## rutile phase of TiO2, P1 structure, (101) film constrained to the MoO2 lattice, directions refer to the ideal rutile cell, single-domain response at fixed strain and 0 K
LDA results
remark: the same calculation in r2SCAN+rVV10 missed its lab check; undoped rutile TiO2 comes out much too soft
mean static permittivity: 161
static permittivity normal to the film: 151
static permittivity along a: 107
static permittivity along b: 125
static permittivity along c: 252

## α-cristobalite SiO2(101) with 4.9 single silanols per nm², gain peak (mostly the antisymmetric C-H stretch of CH3 bonded to C) in the infrared difference spectrum (after less before, reacting groups only, field normal to the surface, 20 cm-1 line width) of the step O-H* + Ru(EtCp)(dmpd) → O-Ru(EtCp)* + Hdmpd (dmpd = 2,4-dimethylpentadienyl), 1.6 nm² cell
r2SCAN+rVV10 results
remark: such values missed their lab check in r2SCAN+rVV10; the product may have lower forms
harmonic wavenumber: 3104 cm-1